Calculations on the reaction Zr-O + H2 → Zr-H + H-O of one molecule with one Zr-O bond in ZrO2 in non-crystalline form (TS, one site selected for low ETS: d(Zr–O) = 2.07 Å, CN(attacked Zr) = 6 O, CN(leaving O) = 3 Zr, angles to the bond 126° and 129°) with r²SCAN+rVV10 (remark: a learned potential made the glass; other bonds change too; the attacked bond doesn't fully break; a higher saddle may lie on the way) yield a Bader charge of the attacked Zr of 2.66 e, a Bader charge of the leaving O of -1.28 e, a Bader charge of the molecule's attacking H of -0.46 e and a Bader charge of the transferred H of 0.42 e.